Calculated properties

Crystal & System & Method & Remark & H dissociation energy to interstitial H 4.7 Å into a-InGaZnO4, E_F at mid-gap of a-InGaZnO4 [eV] \\
\hline
vacant Ga site with added H near the interface between amorphous Al2O3 and the amorphous InGaZnO4 beneath it & d_int = 2.2 Å (in a-InGaZnO4, from interface #1) & hybrid DFT (HSE06) & one site in one model; includes a wider rearrangement of the stack; the passivant doesn't stay bonded at the defect; its depth differs with its charge; not checked against measurements & 0.15 \\